Simulation summary

crystal & symmetry & functional & result & experiment \\
\hline
Nd2CuO4-type La$_{2}$O$_{4}$Pd & - & hybrid DFT (HSE06) & computed band-gap energy 0.57 eV & - \\
CoRb$_{2}$Se$_{2}$ & Ibam & DFT (r2SCAN) & computed smallest direct gap 1.60 eV & - \\
NbSiTi & P-62m & DFT-PBE & volume 16.0 Å^3/atom & - \\
zinc-blende BePo & - & r2SCAN+rVV10 & shear modulus G 35 GPa; E-modulus 85 GPa & - \\
AgBiSiTe$_{4}$ & I-4 & r2SCAN+rVV10 & formation energy from the elements -0.01 eV atom⁻¹ & - \\
AcMn2LaO6 & No. 155 & DFT (r2SCAN) & largest local moment 3.39 μ_B; saturation magnetization 0.76 T; magnitude of the spin polarization at the Fermi level 100 %; lowest energy among non-FM spin configurations, referenced to FM 72 meV per magnetic atom & - \\
GdHO$_{2}$ & Pca2$_{1}$ & r2SCAN+rVV10 & formation energy from the elements -2.82 eV atom⁻¹ & - \\
KCoO2 & Pna21 & DFT (r2SCAN) & calculated density 3.57 g/cm3; formation energy ΔE$_{cp}$ relative to the most competing phases 32 meV atom⁻¹; E$_{coh}$ per atom 4.26 eV atom⁻¹ & KCoO2 (tetragonal, P4/nmm): density 3.65 g/cm³ (powder, directly measured, not X-ray density) \\
ordered Hf$_{0.7}$Ti$_{0.3}$O$_{2}$ & P2/c & hybrid DFT (HSE06) & volume 11.5 Å^3/atom & - \\
EuO$_{3}$Tc & I4/mcm & DFT (r2SCAN) & computed band-gap energy 0.00 eV & - \\
Be$_{5}$I$_{10}$Mg$_{2}$Se$_{2}$ & P1 & DFT (r2SCAN) & calculated density 4.20 g/cm3; formation energy ΔE$_{cp}$ relative to the most competing phases 65 meV atom⁻¹; E$_{coh}$ per atom 2.94 eV atom⁻¹ & - \\
ordered Be$_{3}$As$_{0.5}$P$_{1.5}$ & C2 & diffusion Monte Carlo on cohesion (with LDA's fixed nodes) & diffusion Monte Carlo cohesive energy 3.58 eV atom⁻¹ & - \\
AuCsGa & Cmce & DFT (r2SCAN) & volume 38.2 Å^3/atom & - \\
Br$_{6}$MnRb$_{2}$ & P-3m1 & r2SCAN+U & volume 32.8 Å^3/atom & - \\
F$_{5}$K$_{4}$Tl & Immm & hybrid DFT (HSE06) & magnetization M 0.00 μ_B/atom & - \\
ZrOTe & R-3m & r2SCAN+rVV10 & formation energy from the elements -2.30 eV atom⁻¹ & - \\